{"formula": "α-quartz SiO2(10-10) with 7.6 × 10¹⁴ vicinal silanols cm⁻²", "case": "etch step (*O)3Si(OH) + HF(g) + NH3(g) → (*O)3SiF + H2O(g) + NH3(g) (HF replacing OH, with NH3 as the proton's relay), 1.31 nm² cell", "xc": "r²SCAN+rVV10", "change in perpendicular dipole moment per cell from the starting surface to the end of the step (positive towards the vacuum, any evolved gas removed) [e Å]": 0.00}